DFT results

* Sc-doped m-Hf0.5Zr0.5O2 (P21/c), 6.25 cat% Sc, with 1.56% compensating O vacancies, zero external stress, random alloy modelled by one Hf15Zr15Sc2O63 SQS: r2SCAN (remark: not checked against measurements) shortest pseudocubic lattice parameter 5.140 Å, intermediate axis length of the pseudocubic unit cell 5.192 Å, length of the longest pseudocubic cell edge 5.312 Å
* antipolar orthorhombic Pbca HfO2 with cation fractions of 6.25% gadolinium and 6.25% tantalum, zero external stress, random alloy modelled by one Hf28Gd2Ta2O64 SQS: PBEsol (remark: not checked against measurements) shortest pseudocubic lattice parameter 5.009 Å, intermediate axis length of the pseudocubic unit cell 5.062 Å, length of the longest pseudocubic cell edge 5.227 Å
* orthorhombic antipolar HfO2 (space group No. 61, Pbca) containing strontium on 3.12% of its cation sites and charge-balancing oxygen vacancies on 1.56% of its O sites, epitaxial constraint: polar phase (111), biaxial strain -1%, orientation of lowest energy for this phase, 1 SQS, Hf31SrO63: r2SCAN (remark: not checked against measurements) shortest pseudocubic lattice parameter 5.005 Å, intermediate axis length of the pseudocubic unit cell 5.071 Å, length of the longest pseudocubic cell edge 5.230 Å
* non-polar orthorhombic (Pbcn) HfO2 with Al on 6.25% of the cation sites, compensating vacancies on 1.56% of the O sites and uncompensated vacancies on 1.56% of the O sites, stress-free, one quasi-random Hf30Al2O62 cell: r2SCAN+rVV10 (remark: not checked against measurements) shortest pseudocubic lattice parameter 4.893 Å, intermediate axis length of the pseudocubic unit cell 5.161 Å, length of the longest pseudocubic cell edge 5.639 Å
* HfO2 in the polar orthorhombic Pca2_1 phase, pinned to the (011) surface mesh of the polar phase at 0% biaxial strain, own lowest-energy film orientation: r2SCAN+rVV10 (remark: not checked against measurements) shortest pseudocubic lattice parameter 5.018 Å, intermediate axis length of the pseudocubic unit cell 5.044 Å, length of the longest pseudocubic cell edge 5.231 Å
* t-phase HfO2 (space group P42/nmc) with 6.25 cation% La and 3.12 cation% W, zero external stress, random alloy modelled by one Hf29La2WO64 SQS: r2SCAN+rVV10 (remark: not checked against measurements; the tetragonal cell is distorted, and is tetragonal only on average) shortest pseudocubic lattice parameter 5.088 Å, intermediate axis length of the pseudocubic unit cell 5.105 Å, length of the longest pseudocubic cell edge 5.215 Å
* W:Hf0.5Zr0.5O2, tetragonal P42/nmc, 12.5% cation-site substitution with 6.25% cation-site vacancies as charge compensation, zero external stress, random alloy modelled by one Zr14Hf12W4O64 SQS: LDA (remark: not checked against measurements; the tetragonal cell is distorted, and is tetragonal only on average) shortest pseudocubic lattice parameter 5.012 Å, intermediate axis length of the pseudocubic unit cell 5.062 Å, length of the longest pseudocubic cell edge 5.099 Å
* t-phase ZrO2 (space group P42/nmc) with 6.25 cation% Y and 6.25 cation% Nb, epitaxial constraint: polar phase (001), biaxial strain 0%, orientation of lowest energy for this phase, 1 SQS, Zr28Y2Nb2O64: r2SCAN+rVV10 (remark: not checked against measurements) shortest pseudocubic lattice parameter 5.069 Å, intermediate axis length of the pseudocubic unit cell 5.088 Å, length of the longest pseudocubic cell edge 5.276 Å
* orthorhombic antipolar ZrO2 (space group No. 61, Pbca) containing magnesium on 6.25% of its cation sites and charge-balancing oxygen vacancies on 3.12% of its O sites, zero external stress, random alloy modelled by one Zr30Mg2O62 SQS: r2SCAN (remark: not checked against measurements) shortest pseudocubic lattice parameter 5.050 Å, intermediate axis length of the pseudocubic unit cell 5.122 Å, length of the longest pseudocubic cell edge 5.229 Å
* monoclinic P21/c phase of HfO2 with 6.25% of its cations replaced by La, one adjacent cation plane after another along the c axis of the polar phase, and 1.56% of its O atoms removed for charge neutrality, supercell of Hf30La2O63, σij = 0 for all components: r2SCAN (remark: not checked against measurements) shortest pseudocubic lattice parameter 5.158 Å, intermediate axis length of the pseudocubic unit cell 5.215 Å, length of the longest pseudocubic cell edge 5.320 Å
* polar orthorhombic (Pca21) Hf0.5Zr0.5O2 with Y on 6.25% of the cation sites and compensating vacancies on 1.56% of the O sites, clamped to the polar phase's (111) plane at +1% biaxial strain, in its own lowest orientation, one quasi-random Hf15Zr15Y2O63 cell: PBEsol (remark: not checked against measurements) shortest pseudocubic lattice parameter 5.071 Å, intermediate axis length of the pseudocubic unit cell 5.105 Å, length of the longest pseudocubic cell edge 5.270 Å
* aluminum and yttrium co-doped monoclinic HfO2 (P21/c) on 6.25% and 6.25% of cation sites respectively, with 3.12% of O sites vacant for charge compensation, zero external stress, random alloy modelled by one Hf28Al2Y2O62 SQS: PBEsol (remark: not checked against measurements) shortest pseudocubic lattice parameter 5.128 Å, intermediate axis length of the pseudocubic unit cell 5.162 Å, length of the longest pseudocubic cell edge 5.271 Å